DFT results

AgCdVO4 (I-4) by at 0 K, r2SCAN -> max. clamped EO coefficient r_ij 9.32 pm/V, maximum n³r (clamped) 74.3 pm/V, clamped n³r/ε in the optimal direction (ε parallel to the applied field) 9.23 pm/V
NbSbO₄ (Cc) by at 0 K, r2SCAN -> max. clamped EO coefficient r_ij 31.47 pm/V, clamped (n³r)_max 431.7 pm/V, maximum ratio of clamped n³r to the dielectric constant in the field direction 11.59 pm/V
AgGaSiS₄ (I4̄) by at 0 K, r2SCAN -> max. clamped EO coefficient r_ij 3.37 pm/V, clamped (n³r)_max 44.5 pm/V, maximum ratio of clamped n³r to the dielectric constant in the field direction 5.36 pm/V
LiInSnTe4 (I-4) by at 0 K, r2SCAN+rVV10 -> max. clamped EO coefficient r_ij 9.31 pm/V, maximum n³r (clamped) 207.6 pm/V, clamped n³r/ε in the optimal direction (ε parallel to the applied field) 19.94 pm/V
CsBaIrH₆ (F4̄3m) by at 0 K, r2SCAN -> max. clamped EO coefficient r_ij 8.31 pm/V, maximum n³r (clamped) 51.4 pm/V, clamped n³r/ε in the optimal direction (ε parallel to the applied field) 5.47 pm/V
Ca₃Lu(BO₃)₃ (Ama2) by at 0 K, r2SCAN -> max. clamped EO coefficient r_ij 3.54 pm/V, clamped (n³r)_max 17.9 pm/V, maximum ratio of clamped n³r to the dielectric constant in the field direction 1.44 pm/V
BTON (Cc) by at 0 K, r2SCAN -> max. clamped EO coefficient r_ij 44.38 pm/V, clamped n³r/ε in the optimal direction (ε parallel to the applied field) 15.20 pm/V, maximum n³r (clamped) 764.7 pm/V
Na₂Ta₂O₅F₂ (P2₁) by at 0 K, r2SCAN -> max. clamped EO coefficient r_ij 16.39 pm/V, maximum ratio of clamped n³r to the dielectric constant in the field direction 2.75 pm/V, clamped (n³r)_max 117.4 pm/V
PbZnTe₂ (R3m) by at 0 K, r2SCAN+rVV10 -> max. clamped EO coefficient r_ij 7.81 pm/V, maximum n³r (clamped) 278.9 pm/V, clamped n³r/ε in the optimal direction (ε parallel to the applied field) 16.52 pm/V
lithium metaniobate (Pna2₁) by at 0 K, r2SCAN -> max. clamped EO coefficient r_ij 28.68 pm/V, maximum n³r (clamped) 296.1 pm/V, clamped n³r/ε in the optimal direction (ε parallel to the applied field) 6.86 pm/V
KBaNbO4 (Cmc21) by at 0 K, r2SCAN -> max. clamped EO coefficient r_ij 28.81 pm/V, clamped (n³r)_max 241.2 pm/V, maximum ratio of clamped n³r to the dielectric constant in the field direction 6.77 pm/V
Cs₂Nb₃ReO₁₂ (R3) by at 0 K, r2SCAN -> max. clamped EO coefficient r_ij 41.41 pm/V, clamped (n³r)_max 432.6 pm/V, maximum ratio of clamped n³r to the dielectric constant in the field direction 8.83 pm/V
2H-zinc monosulfide by at 0 K, r2SCAN+rVV10 -> max. clamped EO coefficient r_ij 1.84 pm/V, clamped (n³r)_max 23.6 pm/V, maximum ratio of clamped n³r to the dielectric constant in the field direction 2.74 pm/V
CsSb(CO₃)F₂ (P1) by at 0 K, r2SCAN -> max. clamped EO coefficient r_ij 15.12 pm/V, clamped (n³r)_max 71.6 pm/V, maximum ratio of clamped n³r to the dielectric constant in the field direction 6.57 pm/V
BaIrTlH₆ (F4̄3m) by at 0 K, r2SCAN -> max. clamped EO coefficient r_ij 10.02 pm/V, maximum n³r (clamped) 95.4 pm/V, clamped n³r/ε in the optimal direction (ε parallel to the applied field) 7.67 pm/V
Na₂ZnGeSe₄ (I4̄) by at 0 K, r2SCAN+rVV10 -> max. clamped EO coefficient r_ij 3.71 pm/V, clamped (n³r)_max 43.7 pm/V, maximum ratio of clamped n³r to the dielectric constant in the field direction 4.94 pm/V